{"compound": "ScInGa2O6", "space_group": "Cm", "method": "DFT-r2SCAN", "remark": "doubtful: it includes the strain energy of another functional's geometry", "energy of mixing from InGaO3 and ScGaO3 in the C2/m structure [meV/atom]": 4.694}
{"compound": "AgCuAl", "space_group": "Imm2", "method": "DFT-PBEsol", "lattice constant a [Å]": 3.022, "lattice constant b [Å]": 3.236, "lattice constant c [Å]": 8.663}
{"compound": "PtS₂", "space_group": "P-3m1", "method": "MS2", "theoretical smallest direct gap [eV]": 0.913}
{"compound": "rhombohedral CrBr₃", "system": "2D sheet, 2 layers", "method": "rev-vdW-DF2", "electron affinity [eV]": 4.91}
{"compound": "ordered Sn₀.₂₅Ge₀.₁₂₅Si₀.₆₂₅", "space_group": "Cm", "method": "DFT-PBEsol", "theoretical gap between filled and empty levels [eV]": 0.022}
{"compound": "TaSiC₂", "space_group": "P3m1", "method": "DFT-r2SCAN", "density of states within about 0.4 eV of the Fermi level [states/eV per atom]": 0.234}
{"compound": "Hg₄TeSO₈", "space_group": "P2", "method": "rev-vdW-DF2", "hole mass (harmonic mean over directions) [m_e]": 0.573, "energy of mixing from Hg2SO4 and Hg2TeO4 in the P2/c structure [meV/atom]": 7.715}
{"compound": "ordered CdS₀.₅Se₀.₅(11-20) surface", "space_group": "R-3m", "system": "7.8 Å film", "method": "DFT-PBEsol", "ionization potential [eV]": 5.11}
{"compound": "LaBi₂FeO₆", "space_group": "R3", "system": "cadmium-on-bismuth substitution (6-fold site), 1 in 6", "method": "DFT-PBE", "remark": "doubtful: it includes the strain energy of another functional's geometry", "substitution energy [eV]": 0.49}
{"compound": "TaWMoP₃", "space_group": "Pm", "method": "DFT (LDA)", "density of states within about 0.4 eV of the Fermi level [states/eV per atom]": 0.402}
{"compound": "zinc-blende AlAs", "space_group": "F-43m", "system": "beryllium-on-aluminum substitution, 1 in 27", "method": "WC", "remark": "doubtful: it includes the strain energy of another functional's geometry", "substitution energy [eV]": 1.26}
{"compound": "Cu₂InScO₄(11-20) surface", "space_group": "P-3m1", "system": "6.6 Å film", "method": "DFT-PBE", "mean distance to the nearest neighbour [Å]": 1.897, "distance between the film's outermost nuclei [Å]": 5.144, "shortest distance between two atoms [Å]": 1.833}